DFT (r2SCAN) gives a neutral vanadium antisite on the ruthenium site in cubic TaVRuAl [F-43m, cubic] (cell size N_atoms = 32) (remark: doubtful) an average outward breathing displacement of the defect's nearest neighbours of 0.022 Å and a largest displacement magnitude among host-lattice atoms of 0.032 Å. r2SCAN+SOC gives Ti2GaC MAX phase a mean density of states in a window of roughly ±0.4 eV centred on EF of 0.357 states/eV per atom. r2SCAN+rVV10 gives neutral V_Pb in tetragonal Cs2PbCl2At2 [I4/mmm, tetragonal] (cell size N_atoms = 35) (remark: doubtful: the moment doesn't fit the electron count, so bands are partly filled on this k-mesh) a total magnetization of the cell of 1.5 Bohr magnetons and a largest on-site spin moment of 0.095 Bohr magnetons. DFT (r2SCAN) predicts that In_Cd (site 2 of 2) in triclinic MgCd2Hg4Te7 [P1, triclinic] (site fraction 1/4) has a length of lattice vector a of 4.675 Å, a length of lattice vector b of 10.38 Å, a unit-cell parameter c of 11.36 Å, an average distance from the dopant site to its 4 nearest neighbors of 2.862 Å and a ΔV/V (per-atom volumes) of 1.314 %. MS1 gives a thin film exposing the (11-20) face of BaGeAs (around 9 Å in thickness) a calculated energy gap of 0.00 eV. DFT (LDA) predicts that neutral V_S in a sheet of ordered GaTe0.5S0.5 (cell size N_atoms = 48) (remark: doubtful) has an electron affinity (EA) of 4.30 eV. DFT-PBEsol gives the (11-20) surface of InAl2P2Sb [P3m1] (6.1 Å film) (remark: doubtful: the gap is so narrow that the bands may be crossed or inverted) a calculated smallest direct gap of 0.104 eV. DFT (r2SCAN) predicts that monoclinic Pd8SbSe2 [C2/m, monoclinic] has a volume of 16.3 A^3/atom. DFT-PBEsol gives a (11-20) film of FrLuS2 (about 8 Å thick (on the ordered crystal's own axes)) a length of lattice vector a of 6.873 Å, a length of lattice vector b of 8.370 Å, an average distance from each atom to its closest neighbor of 2.794 Å and a thickness between the outermost atoms of 6.998 Å. DFT (r2SCAN) predicts that Sn_Bi in a sheet of Bi2In2Sb2Te9 (site fraction 1/4) has a calculated max. energy gap near EF of 0.314 eV and a calculated electronic gap between occupied and empty levels of 0.000 eV. DFT-PBEsol predicts that the (110) facet of cubic RhPtNiGa [F-43m, cubic] (slab thickness = 6.3 Å) has a magnetic moment of 0.33 μB per atom. BEEF-vdW predicts that GdPd2Si2 [Fmmm] has a magnetic moment of 1.40 μB per atom. DFT (r2SCAN) predicts that the (110) surface of Mg4ZrAg5 [P4/mmm] (6.8 Å film) has a surface formation energy of 1.05 J/m^2. MACE-MPA-0 (machine-learned potential) gives hexagonal YNi2Ga [P6_3/mmc, hexagonal] a Voigt–Reuss–Hill shear modulus of 45.26 GPa, a Young's modulus (Voigt–Reuss–Hill average) of 115.5 GPa, a stiffness matrix element C11 of 171.9 GPa, a stiffness matrix element C12 of 77.43 GPa, a stiffness matrix element C13 of 46.99 GPa and a stiffness matrix element C33 of 113.0 GPa. r2SCAN+D3(BJ) predicts that a sheet of Pt3TeS2Se3 [Cm] (3 layers) has an average distance from each atom to its closest neighbor of 2.469 Å, a thickness between the outermost atoms of 13.59 Å and a mean layer spacing of 5.388 Å. PET-MAD-S 1.6 (machine-learned potential) predicts that Al_Hg (site 4 of 4) in orthorhombic Hg3Se2Te [Pmm2, orthorhombic] (site fraction 1/12) has a substitution energy of -1.47 eV. WC gives orthorhombic Li9BiSb2 [Immm, orthorhombic] a calculated energy gap of 0.60 eV. vdW-DF2 predicts that hexagonal KCoCl3 [P6_3/mmc, hexagonal] has a calculated energy gap of 0.00 eV. DFT-PBEsol predicts that Ga_Hg in cubic ordered Mg0.75Hg0.25Te [P-43m, cubic] (site fraction 1/4) (remark: doubtful) has a total magnetization of the cell of 0.481 Bohr magnetons and a largest on-site spin moment of 0.098 Bohr magnetons. DFT (r2SCAN) predicts that Ga6N5Sb [Pm] has a mean density of states in a window of roughly ±0.4 eV centred on EF of 0.102 states/eV per atom. HISS gives TiRu3Al2 [P4/mmm] a mean density of states in a window of roughly ±0.2 eV centred on EF of 0.315 states/eV per atom. hybrid DFT (HSE06) predicts that the (11-20) facet of trigonal Ir2RhCo3 [P3m1, trigonal] (slab thickness = 7.9 Å) has a calculated energy gap of 0.00 eV. PET-OMAD-S (machine-learned potential) gives MgCu2In [P63/mmc] a lowest zone-centre optic mode frequency (negative when imaginary) of 64.48 1/cm. SOGGA predicts that tetragonal YV2Al4 [I4/mmm, tetragonal] has a calculated energy gap of 0.00 eV.